## (100) ZnAg2Ca3 surface (No. 123), terminated by Ag2Zn over 3 Ca
r2SCAN results
work function φ: 3.84 eV

## (10-10) Fe4TmB surface (No. 191), terminated by FeB over 4 Fe
r2SCAN results
work function φ: 4.46 eV

## (10-11) α-MoB2 surface (No. 191), terminated by B over Mo
r2SCAN results
work function φ: 4.94 eV

## (001) PdMg6 surface (No. 63), terminated by Mg2Pd over Mg
r2SCAN results
work function φ: 3.77 eV